Simulation summary

| crystal | symmetry | system | method | separation of the magnesium–fluorine neighbours most extended by the load when sheared to 37.1% strain [Å] | separation of the magnesium–fluorine neighbours most extended by the load when sheared to 38.5% strain [Å] | separation of the magnesium–fluorine neighbours most extended by the load when sheared to 40.2% strain [Å] | separation of the magnesium–fluorine neighbours most extended by the load when sheared to 42% strain [Å] |
|---|---|---|---|---|---|---|---|
| MgF2 | No. 136 | rutile-type structure, in shear on (010) along [001], other stresses relaxed | r2SCAN meta-GGA | 2.115 | 2.126 | 2.151 | 2.197 |